HfZrO4 (space group P21, monoclinic) by r²SCAN => rms displacement along one axis at 0 K (Hf) 0.027 Å, rms displacement along one axis at 0 K (Zr) 0.031 Å, rms displacement along one axis at 0 K (O) 0.052 Å
YPSe3S (space group P-1, triclinic), temperature: 300 K by r2SCAN+rVV10 => median speed (heat carriers along the worst direction) 1.1 km/s, median lifetime (heat carriers along the worst direction) 18 ps
Ba4SeS3 (space group Cmmm, orthorhombic) by r2SCAN+rVV10 (remark: without LO-TO splitting) => highest zone-center phonon frequency 218 cm-1
Mg2AuInSe4 (space group I-42m) by r2SCAN and r2SCAN+rVV10 => refractive indices for light polarised (across c) 2.616, refractive indices for light polarised (along c) 2.491
LiPdAl2 (space group Fm-3m) by r²SCAN => mean phonon frequency (Li) 406 cm-1, mean phonon frequency (Pd) 125 cm-1, mean phonon frequency (Al) 254 cm-1
BaCu3O4 (space group Cmmm), at 600 K by r²SCAN => median speed (heat carriers along the best direction) 2.5 km/s, median lifetime (heat carriers along the best direction) 0.91 ps
Ag3SbS4 (space group I-42m, tetragonal), conduction electrons by HSE06 with spin–orbit coupling => highest power factor over relaxation time (300 K) 1.6 ×10¹⁰ W/(m K² s), highest power factor over relaxation time (600 K) 5.2 ×10¹⁰ W/(m K² s), highest power factor over relaxation time (900 K) 13 ×10¹⁰ W/(m K² s)
CaNi2TeO6 (space group R3), at 300 K by r2SCAN+U => cubic forces at classical thermal displacements percent of harmonic 14, four phonon percent of heat carrying phonons scattering 3, tunnelling percent of conductivity 3
Ca4Ta2O9 (space group P21/c, monoclinic) by r²SCAN => electronic permittivity 4.00, ionic permittivity 23.3, refractive index 2.00, birefringence 0.041, reflectance below the gap 0.111, electronic polarisability 22.8 Å³ per formula unit
La2NiSb4 (space group P-4m2) by r²SCAN => resistivity rise at 300 K 0.35 % per K, resistivity at 77 K 7.7 μΩ cm, resistivity of 8nm wire along best of three axes at 300 K 41 μΩ cm, current weighted mean free path at 300 K 5.2 nm, Drude lifetime at 300 K 9.7 fs, electronic thermal conductivity by Wiedemann Franz at 300 K 19 W/(m K)
TeSe2 (space group C2, monoclinic), conduction electrons by r2SCAN with spin–orbit coupling (remark: The undoped crystal's own electrons and holes change the coefficient by 10 μV/K or more up to 10¹⁹ per cm³ at 900 K, and the second set's often at heavier doping and lower temperature too. Those values hang on the gap, and on giving electrons and holes the same relaxation time. r2SCAN usually makes a gap too narrow. HSE06 gives these bands a gap of 1.05 eV) => Seebeck coefficient at 300 K (doping 1e+18 per cm³) -332 μV/K, Seebeck coefficient at 300 K (doping 1e+19 per cm³) -153 μV/K, Seebeck coefficient at 300 K (doping 1e+20 per cm³) -70 μV/K, Seebeck coefficient at 300 K (doping 1e+21 per cm³) -60 μV/K
Cs3As5O9 (space group P31m, trigonal), conduction electrons by HSE06 with spin–orbit coupling => Seebeck coefficient at 900 K (doping 1e+18 per cm³) -588 μV/K, Seebeck coefficient at 900 K (doping 1e+19 per cm³) -391 μV/K, Seebeck coefficient at 900 K (doping 1e+20 per cm³) -203 μV/K, Seebeck coefficient at 900 K (doping 1e+21 per cm³) -64 μV/K
Ca(NH2)2 (space group P21/c) by r²SCAN => vibrational free energy (50 K) 193 meV/atom, vibrational free energy (100 K) 192 meV/atom, vibrational free energy (200 K) 185 meV/atom, vibrational free energy (298 K) 173 meV/atom, vibrational free energy (600 K) 108 meV/atom, vibrational free energy (1000 K) -19 meV/atom
YbIn2Se4 (space group Cccm, orthorhombic), p-type transport by r2SCAN with spin–orbit coupling (remark: The undoped crystal's own electrons and holes change the coefficient by 10 μV/K or more up to 10²¹ per cm³ at 300 K, up to 10²¹ at 600 K and up to 10²¹ at 900 K, and the second set's often at heavier doping and lower temperature too. Those values, of which some even have their sign reversed, hang on the overlap, and on giving electrons and holes the same relaxation time. r2SCAN can close a real gap. HSE06 gives these bands a gap of 0.88 eV; The holes are so heavy that they may hop rather than move in bands, which the calculation assumes) => Seebeck coefficient at 300 K (doping 1e+18 per cm³) -98 μV/K, Seebeck coefficient at 300 K (doping 1e+19 per cm³) -98 μV/K, Seebeck coefficient at 300 K (doping 1e+20 per cm³) -101 μV/K, Seebeck coefficient at 300 K (doping 1e+21 per cm³) -124 μV/K
gittinsite (CaZrSi2O7), p-type transport by HSE06 with spin–orbit coupling => Seebeck coefficient at 900 K (doping 1e+18 per cm³) 833 μV/K, Seebeck coefficient at 900 K (doping 1e+19 per cm³) 635 μV/K, Seebeck coefficient at 900 K (doping 1e+20 per cm³) 437 μV/K, Seebeck coefficient at 900 K (doping 1e+21 per cm³) 240 μV/K
Cd2GeSiP4 (space group I-4, tetragonal), p-type transport by HSE06 with spin–orbit coupling => Seebeck coefficient at 900 K (doping 1e+18 per cm³) 699 μV/K, Seebeck coefficient at 900 K (doping 1e+19 per cm³) 502 μV/K, Seebeck coefficient at 900 K (doping 1e+20 per cm³) 312 μV/K, Seebeck coefficient at 900 K (doping 1e+21 per cm³) 149 μV/K
K2Sm2IrO7 (space group R-3c, rhombohedral), temperature: 300 K by r²SCAN => median free path (heat carriers) 34 nm, median speed (heat carriers) 2.3 km/s, median lifetime (heat carriers) 12 ps
C3BiH9 (space group P-1, triclinic) by r2SCAN+rVV10 => highest phonon frequency 3147 cm-1, mean phonon frequency 1210 cm-1, Debye temperature of the mean phonon frequency 2320 K, widest phonon gap 1562 cm-1, zero point energy 224.9 meV/atom, isochoric specific heat at 298 K 0.543 J/(g K)
PrCu3Fe4O12 (space group Im-3, cubic) by r2SCAN+U and HSE06 => static dielectric constant 21
Rb3PdH5 (space group P4/mbm) by r²SCAN => mean phonon frequency (Rb) 65 cm-1, mean phonon frequency (Pd) 103 cm-1, mean phonon frequency (H) 894 cm-1
alpha-BeH2 (space group Ibam, orthorhombic) by r²SCAN => mean phonon frequency (Be) 500 cm-1, mean phonon frequency (H) 1237 cm-1
BaSrMgTeO6 (space group F-43m, cubic), temperature: 300 K by r²SCAN => frequency below which heat is carried (50%) 89 cm-1, frequency below which heat is carried (90%) 324 cm-1
Ba3La4O9 (space group R3, rhombohedral) by r²SCAN => nearest neighbours (La–O) 2.32 Å, nearest neighbours (Ba–O) 2.60 Å
HgCdS2 (space group R3m, rhombohedral), conduction electrons by HSE06 with spin–orbit coupling => Seebeck coefficient at 600 K (doping 1e+18 per cm³) -307 μV/K, Seebeck coefficient at 600 K (doping 1e+19 per cm³) -135 μV/K, Seebeck coefficient at 600 K (doping 1e+20 per cm³) -43 μV/K
Ba3Si2B6O16 (space group P-1), Si 2p core level, reference: silicon, in space group 227 by r²SCAN => binding energy from the valence band top 100.23 eV, binding energy shift 1.44 eV, initial state part of the shift -0.93 eV, screening part of the shift 2.37 eV
LaAs2 (space group P21/c, monoclinic) by HSE06 with spin–orbit coupling => undoped Seebeck coefficient (best conducting, 300 K) -99 μV/K, undoped Seebeck coefficient (best conducting, 600 K) -45 μV/K, undoped Seebeck coefficient (best conducting, 900 K) -27 μV/K, undoped Seebeck coefficient (second, 300 K) 260 μV/K, undoped Seebeck coefficient (second, 600 K) 98 μV/K, undoped Seebeck coefficient (second, 900 K) 30 μV/K
K2MnV2O7 (space group P-421m, tetragonal) by r2SCAN+U => energy above hull 0.0 meV/atom, density 2.81 g/cm³
Mg2Al2S5 (space group P-3m1, trigonal) by r2SCAN+rVV10 and r2SCAN => electron Frohlich coupling 1.27, electron polaron binding 63 meV, electron polaron mass 0.61 m_e, mean longitudinal polar phonon 49 meV
ZrNb2C2 (space group Immm, orthorhombic) by r²SCAN => resistivity at 300 K (a) 12 μΩ cm, resistivity at 300 K (b) 16 μΩ cm, resistivity at 300 K (c) 44 μΩ cm
CuCrSe2 (space group R3m) by r²SCAN => vibrational free energy (50 K) 30 meV/atom, vibrational free energy (100 K) 25 meV/atom, vibrational free energy (200 K) 6 meV/atom, vibrational free energy (298 K) -25 meV/atom, vibrational free energy (600 K) -163 meV/atom, vibrational free energy (1000 K) -404 meV/atom
ZnIrF6 (space group R-3, rhombohedral) by r²SCAN => rms displacement along one axis at 0 K (Zn) 0.044 Å, rms displacement along one axis at 0 K (Ir) 0.031 Å, rms displacement along one axis at 0 K (F) 0.064 Å
Ca2NbWN5 (space group Cmc21, orthorhombic) by r²SCAN => mean on site force constant (Ca) 115 N/m, mean on site force constant (Nb) 409 N/m, mean on site force constant (W) 760 N/m, mean on site force constant (N) 253 N/m